First-principles data

Mg3RuZn8 in No. 156, Cd_{Mg} center (next to 1 Mg, 3 Ru and 12 Zn), site fraction 1/9
functional: r²SCAN+SOC
substitution energy E_sub: 0.75 eV

Cd2HgO3 in R-3m, Au substituting for Cd, 1 in 8
functional: N12
substitution energy E_sub: 2.92 eV

PtTe in No. 166, Sn_{Te} center, site fraction 1/14
functional: rVV10
remark: doubtful
substitution energy E_sub: 0.10 eV

Pb4Sn3S6Se in No. 8, Cd_{Pb} center (site 1 of 4), site fraction 1/12
functional: PBEsol
substitution energy E_sub: 0.20 eV

TiNiAg in No. 107, Zn_{Ni} center, site fraction 1/9
functional: PET-OMat-S (machine-learned potential)
substitution energy E_sub: 0.50 eV

ordered TaPtSe2.5Te1.5 in No. 156, Br_{Se} center (site 5 of 5), site fraction 1/20
functional: LDA
remark: doubtful: it includes the strain energy of another functional's geometry
substitution energy E_sub: -0.12 eV

BaNiRuGe2 in I-4m2, Mn substituting for Ru, 1 in 5
functional: optB88-vdW
remark: doubtful: it includes the strain energy of another functional's geometry
substitution energy E_sub: 0.72 eV

NaH3N2C2O3 in No. 11, F_{O} center (site 1 of 3), site fraction 1/12
functional: LDA
remark: doubtful: it includes the strain energy of another functional's geometry
substitution energy E_sub: 0.38 eV

Ta4ZnGaC2 in No. 187, Sn_{Ga} center, site fraction 1/4
functional: HSE06
remark: doubtful
substitution energy E_sub: 0.82 eV

orthorhombic SrCuO2, Lu_{Sr} center, site fraction 1/8
functional: SevenNet-l3i5 (machine-learned potential)
substitution energy E_sub: -1.67 eV

tetragonal scheelite bismuth vanadate, As_{Bi} center, site fraction 1/4
functional: OFR2
remark: doubtful: it includes the strain energy of another functional's geometry
substitution energy E_sub: 1.75 eV

ordered Ba0.5Ca0.5AgAs in No. 164, Au_{Ag} center, site fraction 1/8
functional: PBEsol
substitution energy E_sub: -0.35 eV